Computed values

Formula  Symmetry  Case  Functional  Lowest optical phonon frequency at Γ (imaginary shown as negative) [1/cm]
HfZr2Ru3  P4/mmm  -1.5% uniaxial strain along [001]  GGA-PBEsol  79.77
orthorhombic rubidium potassium gold arsenide (RbKAuAs)  Ama2  pressurized to 6 GPa  r²SCAN  51.29
1T-NbSe2  P-3m1  at 2 GPa  BEEF-vdW  146.3
rhombohedral Mg2Co3Ga intermetallic  R-3m  biaxially strained by +2% in the (0001) plane  r²SCAN  141.6